Simulation summary

When Sc2HfN in C2/m, #12 is calculated with r2SCAN, the volume is 17.9 Å³/atom.

When LaCu5Si in P-1, #2 is calculated with r2SCAN, the net magnetic moment is 0.00 μB/atom.

When Au2WSiTe5 in P-1, #2 is calculated with r2SCAN+rVV10, the formation energy is -0.02 eV/atom.

When Mn3RhH in P-4m2, #115 is calculated with r2SCAN, the shear modulus is 51 GPa and the Young's modulus is 133 GPa.

When Na2Cu3O4 in C2/m, #12 is calculated with HSE06, the calculated least direct gap is 2.73 eV, the density is 4.99 g/cm³ and the energy above competing phases is 26 meV/atom.

We ran r2SCAN on Fe5Sn in P-3m1, #164 and found that its formation energy is 0.05 eV/atom.

When Mo3O8 in Cmmm, #65 is calculated with r2SCAN+rVV10, the formation energy is -2.10 eV/atom.

When Zn3V2O8 in Cmce is calculated with r2SCAN, the density is 4.91 g/cm³, the energy above competing phases is 0 meV/atom and the cohesive energy is 4.96 eV/atom. Experiment gives it a density of 5000 kg/m³.

When NaScTe2 in R-3m, #166 is calculated with r2SCAN+rVV10, the volume is 28.5 Å³/atom.

We ran r2SCAN on Hf3WN6 in Pcca, #54 and found that its volume is 12.2 Å³/atom.

We ran r2SCAN on SrCu2F6 in Pnma, #62 and found that its net magnetic moment is 0.00 μB/atom.

When MnCoAsF in Pm is calculated with r2SCAN+rVV10 (remark: the magnetic order is undecided), the net magnetic moment is 0.29 μB/atom.

When Be2CON2 in Pmc21 is calculated with HSE06, the calculated band gap is 1.53 eV.

When K2Na3B3 in P4mm, #99 is calculated with r2SCAN (remark: the magnetic order is undecided), the net magnetic moment is 0.01 μB/atom.

When CoNb2N3 in P-62m, #189 is calculated with r2SCAN, the shear modulus is 124 GPa and the Young's modulus is 323 GPa.

When CoPdO4 in P2/c, #13 is calculated with r2SCAN+U, the formation energy is -0.67 eV/atom.

When MnZrO3 in R3c (start: HSE06) is calculated with spin-polarised G₀W₀@HSE06, the margin from the conduction edge up to the lowest empty d level by G0W0 from HSE06 is 0.23 eV.

We ran r2SCAN on Y4Si3 in I-43d, #220 (spin polarisation off) and found that its density is 4.29 g/cm³, its cohesive energy is 5.18 eV/atom and its states at Fermi level is 0.064 per eV per atom.

When BiTe3 in R-3m, #166 is calculated with HSE06, the calculated band gap is 0.71 eV.

We ran r2SCAN on Mg2ZrAu in P-3, #147 and found that its volume is 20.5 Å³/atom.

When Zr4W3Os9 in Pm-3m, #221 is calculated with r2SCAN, the volume is 16.2 Å³/atom.

We ran r2SCAN on the (110) surface of RbPO3 in Cmcm and found that its ionization energy is 6.57 eV.

When Mg6Bi3As in P-3m1, #164 is calculated with r2SCAN, the net magnetic moment is 0.00 μB/atom.

We ran r2SCAN+rVV10 on Al3CO2 in P3 and found that its formation energy is -1.84 eV/atom.